Calculated properties

Compound, Theory, Remark, Nearest-neighbor Al distance at the step foot [Å], Magnitude of the Hirshfeld-partitioned spin moment at the step foot [Bohr magnetons]
a single Pd adatom at an A step (with a square microfacet) of Al(111), r2SCAN+rVV10, "the adatom is metastable, as it's lower once it enters or rearranges the surface", 2.43, 0.00